rhombohedral Y2MgGeO6 (R3, no. 146) was studied in r2SCAN, where its mean atomic volume equals 11.0 Å³ per atom.
rhombohedral Cd2In2Se5 (R3m, no. 160) (non-spin-polarized) was studied in r2SCAN+rVV10, where its computed smallest direct band-gap energy Eg,dir equals 0.18 eV.
NaGa6Al2TaN10 (R3m) was studied in r2SCAN, where its net spin moment equals 0.00 Bohr magnetons per atom.
Within HSE06, monoclinic MgBeSi2P4 (P2_1, no. 4) is found to have a mean atomic volume of 18.7 Å³ per atom.
rhombohedral Ba5Bi2Te2 (R-3m, no. 166) was studied in r2SCAN+rVV10, where its K0 equals 24 GPa.
Within r2SCAN, tetragonal Ti5Fe4Hg2 (I4/mmm, no. 139) (remark: the magnetic order is undecided) is found to have a net spin moment of 0.00 Bohr magnetons per atom.
monoclinic TlTaF8 (C2/c, no. 15) was studied in r2SCAN+rVV10, where its formation energy from the elements equals -2.87 eV atom⁻¹.
Within r2SCAN+rVV10, PbTiGe4O12 (P-31m) is found to have a ρ_calc of 6.74 g/cm³, an E_compound − E_competing phases of 35 meV atom⁻¹ and an energy of cohesion of 5.22 eV atom⁻¹.
monoclinic CsK(SH)(SeH) (P2_1, no. 4) was studied in r2SCAN+rVV10, where its mean atomic volume equals 27.4 Å³ per atom.
monoclinic ordered K0.25Na0.75GaTe2 (Cc, no. 9) was studied in HSE06, where its computed smallest direct band-gap energy Eg,dir equals 1.82 eV and its computed Eg^SOC equals 1.69 eV.
Within HSE06, tetragonal MgBeS2 (I-42d, no. 122) is found to have a mean atomic volume of 18.1 Å³ per atom.
monoclinic Na2SrGeSb2(PO4)6 (C2/c, no. 15) was studied in PBEsol, where its computed Eg equals 3.11 eV.
Within r2SCAN, LiTiW3Si8N16 (P63/mmc) is found to have an elastic shear modulus of 77 GPa and an E of 189 GPa.
Within r2SCAN, LaIrS3 (Pnma) is found to have a ρ_calc of 7.21 g/cm³, an E_compound − E_competing phases of 11 meV atom⁻¹ and an energy of cohesion of 5.48 eV atom⁻¹.
cubic Ba4W3S7 (Fm-3m, no. 225) was studied in r2SCAN, where its mean atomic volume equals 26.4 Å³ per atom.
Within r2SCAN, trigonal Na4Ta3B8 (P-3m1, no. 164) is found to have a mean atomic volume of 13.3 Å³ per atom.
Within HSE06, monoclinic ordered Mg0.8Zn0.2O (C2/c, no. 15) is found to have a formation energy from the elements of -2.52 eV atom⁻¹.
orthorhombic Er4Mg3Si2 (Cmmm, no. 65) was studied in r2SCAN, where its mean atomic volume equals 23.9 Å³ per atom.
TmTi31C32 (C2/m) was studied in r2SCAN, where its ρ_calc equals 5.15 g/cm³, its E_compound − E_competing phases equals 26 meV atom⁻¹ and its total density of states (TDOS) at EF equals 0.12 per eV per atom.
Within r2SCAN+rVV10, the orthorhombic AgTaS3 (021) surface (Cmcm, no. 63) is found to have a surface energy γ of 0.79 J/m^2.
The neutral oxygen vacancy (Vac(O)) in tetragonal CuPdVO6 (P4_2nm, no. 102) (at the O-rich extreme) was studied in r2SCAN, where its E_f equals 0.51 eV.
Within r2SCAN, orthorhombic Mg11Fe4O15 (Immm, no. 71) is found to have a K0 of 171 GPa.
rhombohedral ordered CaTe0.5Se0.5 (R-3m, no. 166) was studied in r2SCAN+rVV10, where its ρ_calc equals 4.14 g/cm³, its E_compound − E_competing phases equals 21 meV atom⁻¹ and its energy of cohesion equals 4.52 eV atom⁻¹.
Within r2SCAN+rVV10, CsYS2 (R-3m) (gap: HSE06, wavelength: 589, thickness: 500) is found to have a computed Kane energy at the minimum direct band gap of 1.28 eV.
LiPd3 (Pm-3m) was studied in r2SCAN, where its net spin moment equals 0.00 Bohr magnetons per atom.
Within r2SCAN, Hf6Ge4Si4SbTe (Pmm2) is found to have a Wulff-shape surface energy Σγ_hkl A_hkl/ΣA_hkl of 0.69 J/m^2, a fraction of the Wulff shape covered by the predominant {hkl} family of 64 %, a flatness of the Wulff polyhedron of 3.59, an elongation of the Wulff shape of 1.17, a sphericity (Wulff construction) of 0.69 and a formation energy E_f of 5 nm NPs of -0.492 eV atom⁻¹.
A carbon interstitial defect (C(i)) in tetragonal CaPrPd6 (P4/mmm, no. 123) was studied in r2SCAN (remark: 4f moments left out), where its binding energy (BE) of one additional C atom equals 0.36 eV, its effective volume of one added carbon atom equals 6.2 Å³ and its change in the cell's net magnetic moment due to a single carbon interstitial equals 0.00 μ_B.
Na4CaPbIn2SeS7 (Pm) was studied in r2SCAN, where its formation energy from the elements equals -1.14 eV atom⁻¹.
monoclinic Al7BN8 (Cm, no. 8) was studied in r2SCAN, where its mean atomic volume equals 9.8 Å³ per atom.
monoclinic Ca3Au2O4 (C2/m, no. 12) was studied in HSE06, where its computed smallest direct band-gap energy Eg,dir equals 3.55 eV and its computed Eg^SOC equals 3.27 eV.
Within HSE06, VO(PO4) (P4/n) is found to have a computed smallest direct band-gap energy Eg,dir of 3.73 eV.
orthorhombic ordered BeSn0.5Si0.5Sb0.5As1.5 (P222_1, no. 17) was studied in r2SCAN+rVV10, where its formation energy from the elements equals -0.16 eV atom⁻¹.